DFT (r2SCAN) gives monoclinic ZnV2Te4 (C2/m) a theoretical density of 6.462 g/cc, an average nearest-neighbor distance of 2.736 Å, a lattice constant a of 14.47 Å, a lattice parameter b of 4.024 Å, a lattice parameter c of 6.731 Å and a β angle of the conventional unit cell of 117.3 °.